HSE06 predicts that an adatom of Cr on free-standing monolayer InSe (remark: not checked against measurements) has a binding energy of the free neutral atom to the sheet (positive if bound) of 0.97 eV.